[HSE] C-type Y2O3, complex of the oxygen self-interstitial and the oxygen self-interstitial (O_i–O_i), in its lowest form at each charge (remark: not checked against measurements): change in defect formation energy at -1.5% volumetric strain under hydrostatic deformation, charge state 0 = 210 meV, change in defect formation energy at +1.5% volumetric strain under hydrostatic deformation, charge state 0 = -203 meV, formation energy shift for q = 0 under -2% in-plane biaxial strain on (001), energetically preferred orientation = 254 meV, formation energy shift for q = 0 under +2% in-plane biaxial strain on (001), energetically preferred orientation = -334 meV, formation enthalpy change of the defect in charge state 0 with uniaxial loading along [110] to -1% strain, preferred orientation = 1 meV, formation enthalpy change of the defect in charge state 0 with uniaxial loading along [110] to +1% strain, preferred orientation = -129 meV
[HSE] β-Ga2O3, complex of titanium at the gallium position and nitrogen at the oxygen position (Ti_Ga–N_O), in its lowest form at each charge (remark: the pair may not be bound; not checked against measurements): ΔE_f (q = +2, E_F = E_VBM) at a hydrostatic volume change ΔV/V_0 = -1.5% = 86 meV, ΔE_f (q = +2, E_F = E_VBM) at a hydrostatic volume change ΔV/V_0 = +1.5% = -84 meV, change in defect formation energy at -2% biaxial strain in the (001) plane for charge state +2, with the Fermi level at the VBM = 436 meV, change in defect formation energy at +2% biaxial strain in the (001) plane for charge state +2, with the Fermi level at the VBM = -217 meV, formation energy change ΔE_form at the VBM for defect charge +2 (uniaxial stress ∥ [100], -1% strain) = 102 meV, formation energy change ΔE_form at the VBM for defect charge +2 (uniaxial stress ∥ [100], +1% strain) = -96 meV
[HSE] α-Al2O3 in R-3c, interstitial Ru, in its lowest form at each charge (remark: the supercell may bias an open shell's anisotropy; not checked against measurements): ΔE_f (q = +3, E_F = E_VBM) at a hydrostatic volume change ΔV/V_0 = -1.5% = 467 meV, ΔE_f (q = +3, E_F = E_VBM) at a hydrostatic volume change ΔV/V_0 = +1.5% = -451 meV, change in defect formation energy at -2% biaxial strain in the (001) plane for charge state +3, with the Fermi level at the VBM = 694 meV, change in defect formation energy at +2% biaxial strain in the (001) plane for charge state +3, with the Fermi level at the VBM = -35 meV, ΔE_form (-1% strain, uniaxial stress ∥ [100], q = +3, E_F at VBM, most stable orientation) = 117 meV, ΔE_form (+1% strain, uniaxial stress ∥ [100], q = +3, E_F at VBM, most stable orientation) = 0 meV
[HSE] m-ZrO2, cadmium at the zirconium position (Cd_Zr), in its lowest form at each charge (remark: not checked against measurements): change in defect formation energy at -1.5% volumetric strain under hydrostatic deformation, charge state 0 = 134 meV, change in defect formation energy at +1.5% volumetric strain under hydrostatic deformation, charge state 0 = -125 meV, strain-induced shift in formation energy under -2% in-plane biaxial strain on (001), charge state q = 0 = 307 meV, strain-induced shift in formation energy under +2% in-plane biaxial strain on (001), charge state q = 0 = -346 meV, formation energy change ΔE_form of the defect in charge state 0 (uniaxial stress ∥ [100], -1% strain) = 73 meV, formation energy change ΔE_form of the defect in charge state 0 (uniaxial stress ∥ [100], +1% strain) = -74 meV
[HSE] beta-Si3N4, complex of the nitrogen vacancy and antisite silicon on the nitrogen sublattice (V_N–Si_N), in its lowest form at each charge (remark: not checked against measurements): ΔE_f (q = -2, E_F = E_VBM) at a hydrostatic volume change ΔV/V_0 = -1.5% = 240 meV, ΔE_f (q = -2, E_F = E_VBM) at a hydrostatic volume change ΔV/V_0 = +1.5% = -261 meV, change in defect formation energy at -2% biaxial strain in the (001) plane for charge state -2, with the Fermi level at the VBM = 99 meV, change in defect formation energy at +2% biaxial strain in the (001) plane for charge state -2, with the Fermi level at the VBM = -320 meV, ΔE_form (-1% strain, uniaxial stress ∥ [100], q = -2, E_F at VBM, most stable orientation) = -145 meV, ΔE_form (+1% strain, uniaxial stress ∥ [100], q = -2, E_F at VBM, most stable orientation) = -150 meV
[HSE] ordered Hf0.5Zr0.5O2 in Pc, #7, complex of the oxygen vacancy and aluminum at the zirconium position (V_O–Al_Zr), an ordered alloy, in its lowest form at each charge (remark: the supercell may bias an open shell's anisotropy; not checked against measurements): change in defect formation energy at -1.5% volumetric strain under hydrostatic deformation, charge state 0 = -155 meV, change in defect formation energy at +1.5% volumetric strain under hydrostatic deformation, charge state 0 = 131 meV, strain-induced shift in formation energy under -2% in-plane biaxial strain on (001), charge state q = 0 = -244 meV, strain-induced shift in formation energy under +2% in-plane biaxial strain on (001), charge state q = 0 = 59 meV, formation energy change ΔE_form of the defect in charge state 0 (uniaxial stress ∥ [100], -1% strain) = -18 meV, formation energy change ΔE_form of the defect in charge state 0 (uniaxial stress ∥ [100], +1% strain) = -2 meV
[HSE] rutile SnO2, silver at the tin position (Ag_Sn), in its lowest form at each charge (remark: not checked against measurements): ΔE_f (q = +1, E_F = E_VBM) at a hydrostatic volume change ΔV/V_0 = -1.5% = -72 meV, ΔE_f (q = +1, E_F = E_VBM) at a hydrostatic volume change ΔV/V_0 = +1.5% = 64 meV, change in defect formation energy at -2% biaxial strain in the (001) plane for charge state +1, with the Fermi level at the VBM = -164 meV, change in defect formation energy at +2% biaxial strain in the (001) plane for charge state +1, with the Fermi level at the VBM = 116 meV, formation energy change ΔE_form at the VBM for defect charge +1 (uniaxial stress ∥ [100], -1% strain) = -18 meV, formation energy change ΔE_form at the VBM for defect charge +1 (uniaxial stress ∥ [100], +1% strain) = 12 meV
[HSE] zinc-blende SiGe in F-43m, interstitial H, an ordered alloy, in its lowest form at each charge (remark: not checked against measurements): ΔE_f (q = -1, E_F = E_VBM) at a hydrostatic volume change ΔV/V_0 = -1.5% = 10 meV, ΔE_f (q = -1, E_F = E_VBM) at a hydrostatic volume change ΔV/V_0 = +1.5% = -13 meV, strain-induced change in formation energy of the defect in charge state -1 with the Fermi level at the valence band maximum, most favourable orientation, (001) biaxial strain of -2% = -88 meV, strain-induced change in formation energy of the defect in charge state -1 with the Fermi level at the valence band maximum, most favourable orientation, (001) biaxial strain of +2% = -203 meV, ΔE_form (-1% strain, uniaxial stress ∥ [110], q = -1, E_F at VBM, most stable orientation) = -75 meV, ΔE_form (+1% strain, uniaxial stress ∥ [110], q = -1, E_F at VBM, most stable orientation) = -54 meV
[HSE] diamond cubic Si in Fd-3m, In on Si's site next to interstitial Li, in its lowest form at each charge: change in defect formation energy at -1.5% volumetric strain under hydrostatic deformation, charge state 0 = 155 meV, change in defect formation energy at +1.5% volumetric strain under hydrostatic deformation, charge state 0 = -152 meV, formation energy shift for q = 0 under -2% in-plane biaxial strain on (001), energetically preferred orientation = 260 meV, formation energy shift for q = 0 under +2% in-plane biaxial strain on (001), energetically preferred orientation = -255 meV, formation enthalpy change of the defect in charge state 0 with uniaxial loading along [110] to -1% strain, preferred orientation = 51 meV, formation enthalpy change of the defect in charge state 0 with uniaxial loading along [110] to +1% strain, preferred orientation = -69 meV
[HSE] cubic diamond (C), complex of interstitial hydrogen and boron on a lattice site (H_i–B_C), in its lowest form at each charge (remark: the pair may not be bound): ΔE_f (q = -1, E_F = E_VBM) at a hydrostatic volume change ΔV/V_0 = -1.5% = 294 meV, ΔE_f (q = -1, E_F = E_VBM) at a hydrostatic volume change ΔV/V_0 = +1.5% = -290 meV, strain-induced change in formation energy of the defect in charge state -1 with the Fermi level at the valence band maximum, most favourable orientation, (001) biaxial strain of -2% = 486 meV, strain-induced change in formation energy of the defect in charge state -1 with the Fermi level at the valence band maximum, most favourable orientation, (001) biaxial strain of +2% = -965 meV, ΔE_form (-1% strain, uniaxial stress ∥ [110], q = -1, E_F at VBM, most stable orientation) = 12 meV, ΔE_form (+1% strain, uniaxial stress ∥ [110], q = -1, E_F at VBM, most stable orientation) = -348 meV
[HSE] Ge, complex of phosphorus on a lattice site and arsenic on a lattice site (P_Ge–As_Ge), in its lowest form at each charge (remark: the pair may not be bound): ΔE_f (q = +2, E_F = E_VBM) at a hydrostatic volume change ΔV/V_0 = -1.5% = 1 meV, ΔE_f (q = +2, E_F = E_VBM) at a hydrostatic volume change ΔV/V_0 = +1.5% = -1 meV, strain-induced change in formation energy of the defect in charge state +2 with the Fermi level at the valence band maximum, most favourable orientation, (001) biaxial strain of -2% = 194 meV, ΔE_form (-1% strain, uniaxial stress ∥ [110], q = +2, E_F at VBM, most stable orientation) = 136 meV, ΔE_form (+1% strain, uniaxial stress ∥ [110], q = +2, E_F at VBM, most stable orientation) = 86 meV
[HSE] ferroelectric orthorhombic HfO2, complex of the oxygen self-interstitial and titanium at the hafnium position (O_i–Ti_Hf), in its lowest form at each charge (remark: not checked against measurements): ΔE_f (q = -2, E_F = E_VBM) at a hydrostatic volume change ΔV/V_0 = -1.5% = 106 meV, ΔE_f (q = -2, E_F = E_VBM) at a hydrostatic volume change ΔV/V_0 = +1.5% = -117 meV, change in defect formation energy at -2% biaxial strain in the (001) plane for charge state -2, with the Fermi level at the VBM = -203 meV, formation energy change ΔE_form at the VBM for defect charge -2 (uniaxial stress ∥ [100], -1% strain) = -52 meV, formation energy change ΔE_form at the VBM for defect charge -2 (uniaxial stress ∥ [100], +1% strain) = 27 meV
[HSE] aluminum nitride AlN, complex of the nitrogen self-interstitial and boron at the aluminum position (N_i–B_Al), in its lowest form at each charge (remark: not checked against measurements): ΔE_f (q = -1, E_F = E_VBM) at a hydrostatic volume change ΔV/V_0 = -1.5% = 7 meV, ΔE_f (q = -1, E_F = E_VBM) at a hydrostatic volume change ΔV/V_0 = +1.5% = -10 meV, change in defect formation energy at -2% biaxial strain in the (001) plane for charge state -1, with the Fermi level at the VBM = 210 meV, change in defect formation energy at +2% biaxial strain in the (001) plane for charge state -1, with the Fermi level at the VBM = -302 meV, ΔE_form (-1% strain, uniaxial stress ∥ [100], q = -1, E_F at VBM, most stable orientation) = -46 meV, ΔE_form (+1% strain, uniaxial stress ∥ [100], q = -1, E_F at VBM, most stable orientation) = -108 meV
[HSE] c-BN, nickel at the boron position (Ni_B), in its lowest form at each charge (remark: not checked against measurements): ΔE_f (q = +1, E_F = E_VBM) at a hydrostatic volume change ΔV/V_0 = -1.5% = 307 meV, ΔE_f (q = +1, E_F = E_VBM) at a hydrostatic volume change ΔV/V_0 = +1.5% = -299 meV, strain-induced change in formation energy of the defect in charge state +1 with the Fermi level at the valence band maximum, most favourable orientation, (001) biaxial strain of -2% = 653 meV, strain-induced change in formation energy of the defect in charge state +1 with the Fermi level at the valence band maximum, most favourable orientation, (001) biaxial strain of +2% = -590 meV, ΔE_form (-1% strain, uniaxial stress ∥ [110], q = +1, E_F at VBM, most stable orientation) = 152 meV, ΔE_form (+1% strain, uniaxial stress ∥ [110], q = +1, E_F at VBM, most stable orientation) = -144 meV
[HSE] zinc oxide ZnO, manganese at the zinc position (Mn_Zn), in its lowest form at each charge (remark: not checked against measurements): ΔE_f (q = +1, E_F = E_VBM) at a hydrostatic volume change ΔV/V_0 = -1.5% = 28 meV, ΔE_f (q = +1, E_F = E_VBM) at a hydrostatic volume change ΔV/V_0 = +1.5% = -29 meV, change in defect formation energy at -2% biaxial strain in the (001) plane for charge state +1, with the Fermi level at the VBM = 64 meV, change in defect formation energy at +2% biaxial strain in the (001) plane for charge state +1, with the Fermi level at the VBM = -158 meV, ΔE_form (-1% strain, uniaxial stress ∥ [100], q = +1, E_F at VBM, most stable orientation) = 17 meV, ΔE_form (+1% strain, uniaxial stress ∥ [100], q = +1, E_F at VBM, most stable orientation) = -24 meV
[HSE] α-BeO, interstitial hydrogen (H_i), in its lowest form at each charge (remark: not checked against measurements): ΔE_f (q = -1, E_F = E_VBM) at a hydrostatic volume change ΔV/V_0 = -1.5% = 143 meV, ΔE_f (q = -1, E_F = E_VBM) at a hydrostatic volume change ΔV/V_0 = +1.5% = -141 meV, change in defect formation energy at -2% biaxial strain in the (001) plane for charge state -1, with the Fermi level at the VBM = 199 meV, change in defect formation energy at +2% biaxial strain in the (001) plane for charge state -1, with the Fermi level at the VBM = -342 meV, formation energy change ΔE_form at the VBM for defect charge -1 (uniaxial stress ∥ [100], -1% strain) = 45 meV, formation energy change ΔE_form at the VBM for defect charge -1 (uniaxial stress ∥ [100], +1% strain) = -64 meV
[HSE] 4H-SiC, carbon divacancy (V_C–V_C), in its lowest form at each charge (remark: not checked against measurements): ΔE_f (q = +2, E_F = E_VBM) at a hydrostatic volume change ΔV/V_0 = -1.5% = -56 meV, ΔE_f (q = +2, E_F = E_VBM) at a hydrostatic volume change ΔV/V_0 = +1.5% = 34 meV, change in defect formation energy at -2% biaxial strain in the (001) plane for charge state +2, with the Fermi level at the VBM = -604 meV, change in defect formation energy at +2% biaxial strain in the (001) plane for charge state +2, with the Fermi level at the VBM = 625 meV, ΔE_form (-1% strain, uniaxial stress ∥ [100], q = +2, E_F at VBM, most stable orientation) = -31 meV, ΔE_form (+1% strain, uniaxial stress ∥ [100], q = +2, E_F at VBM, most stable orientation) = 119 meV
[HSE] wurtzite GaN in P63mc, P on N's site next to interstitial H, in its lowest form at each charge (remark: not checked against measurements): ΔE_f (q = +1, E_F = E_VBM) at a hydrostatic volume change ΔV/V_0 = -1.5% = 385 meV, ΔE_f (q = +1, E_F = E_VBM) at a hydrostatic volume change ΔV/V_0 = +1.5% = -377 meV, change in defect formation energy at -2% biaxial strain in the (001) plane for charge state +1, with the Fermi level at the VBM = 785 meV, change in defect formation energy at +2% biaxial strain in the (001) plane for charge state +1, with the Fermi level at the VBM = -605 meV, ΔE_form (-1% strain, uniaxial stress ∥ [100], q = +1, E_F at VBM, most stable orientation) = 166 meV, ΔE_form (+1% strain, uniaxial stress ∥ [100], q = +1, E_F at VBM, most stable orientation) = -96 meV
[RPBE] Ni in Fm-3m, Ti on Ni's site (remark: this method missed its lab check): ΔE^f (hydrostatic, ΔV/V_0 = -1.5%) = 63 meV, ΔE^f (hydrostatic, ΔV/V_0 = +1.5%) = -60 meV, change in defect formation energy at -2% biaxial strain in the (111) plane = 123 meV, change in defect formation energy at +2% biaxial strain in the (111) plane = -111 meV, ΔE_f at -1% strain under uniaxial stress along [100] = 11 meV, ΔE_f at +1% strain under uniaxial stress along [100] = -12 meV
[GGA-PBEsol] Ir, silver on a lattice site (Ag_Ir) (remark: this method missed its lab check): ΔE^f (hydrostatic, ΔV/V_0 = -1.5%) = 72 meV, ΔE^f (hydrostatic, ΔV/V_0 = +1.5%) = -76 meV, change in defect formation energy at -2% biaxial strain in the (111) plane = 111 meV, change in defect formation energy at +2% biaxial strain in the (111) plane = -179 meV, ΔE_f at -1% strain under uniaxial stress along [100] = 18 meV, ΔE_f at +1% strain under uniaxial stress along [100] = -25 meV
[RPBE] bcc Fe in Im-3m, #229, sulfur on a lattice site (S_Fe) (remark: this method missed its lab check): ΔE^f (hydrostatic, ΔV/V_0 = -1.5%) = 42 meV, ΔE^f (hydrostatic, ΔV/V_0 = +1.5%) = -59 meV, change in defect formation energy at -2% biaxial strain in the (110) plane = 46 meV, change in defect formation energy at +2% biaxial strain in the (110) plane = -105 meV, ΔE_f at -1% strain under uniaxial stress along [100] = 8 meV, ΔE_f at +1% strain under uniaxial stress along [100] = -12 meV
[GGA-PBEsol] Cu in Fm-3m, Rh on Cu's site (remark: this method missed its lab check): ΔE^f (hydrostatic, ΔV/V_0 = -1.5%) = 48 meV, ΔE^f (hydrostatic, ΔV/V_0 = +1.5%) = -43 meV, change in defect formation energy at -2% biaxial strain in the (111) plane = 90 meV, change in defect formation energy at +2% biaxial strain in the (111) plane = -63 meV, ΔE_f at -1% strain under uniaxial stress along [100] = 6 meV, ΔE_f at +1% strain under uniaxial stress along [100] = -5 meV
[GGA-PBEsol] beta-NiAl, germanium at the nickel position (Ge_Ni) (remark: not checked against measurements): ΔE^f (hydrostatic, ΔV/V_0 = -1.5%) = 126 meV, ΔE^f (hydrostatic, ΔV/V_0 = +1.5%) = -124 meV, change in defect formation energy at -2% biaxial strain in the (001) plane = 103 meV, change in defect formation energy at +2% biaxial strain in the (001) plane = -136 meV, ΔE_f at -1% strain under uniaxial stress along [100] = 14 meV, ΔE_f at +1% strain under uniaxial stress along [100] = -19 meV
[HSE] quartz (SiO2) in P3221, #154, oxygen self-interstitial (O_i), in its lowest form at each charge (remark: not checked against measurements): ΔE_f (q = -2, E_F = E_VBM) at a hydrostatic volume change ΔV/V_0 = -1.5% = 89 meV, ΔE_f (q = -2, E_F = E_VBM) at a hydrostatic volume change ΔV/V_0 = +1.5% = -91 meV, change in defect formation energy at -2% biaxial strain in the (001) plane for charge state -2, with the Fermi level at the VBM = 344 meV, change in defect formation energy at +2% biaxial strain in the (001) plane for charge state -2, with the Fermi level at the VBM = -362 meV, ΔE_form (-1% strain, uniaxial stress ∥ [100], q = -2, E_F at VBM, most stable orientation) = 73 meV, ΔE_form (+1% strain, uniaxial stress ∥ [100], q = -2, E_F at VBM, most stable orientation) = -109 meV